{"formula": "ZnS(110) with an In overlayer", "experiment": "In on ZnS: Schottky barrier for electrons = 1.5 eV (300 K, n-type, highest reported value)", "xc": "r2SCAN with HSE06 band edges", "remark": "this method failed a lab check: a barrier's change between two contacts on one III–V crystal; this method failed a lab check: a barrier's change between two nitrides or other such compounds on Si or Ge", "electron barrier [eV]": 1.28, "hole barrier [eV]": 2.08}
{"formula": "Cr(110)/ZnGa2O4(001) stack", "xc": "r2SCAN+rVV10 with HSE06 band edges", "electron barrier [eV]": 0.567}
{"formula": "Li2S(110) (Fm-3m)/NdScO3(100) (Pnma)", "xc": "r2SCAN+rVV10", "work of separation [J/m²]": 1.34, "shortest distance across [Å]": 1.95, "interface dipole [eV]": 0.0714}
{"formula": "CsAu(110) (Pm-3m) grown on HgI2(001) (P4_2/nmc)", "xc": "r2SCAN+rVV10 with HSE06 band edges", "valence offset (film less substrate) [eV]": 1.98, "conduction offset (film less substrate) [eV]": 1.28}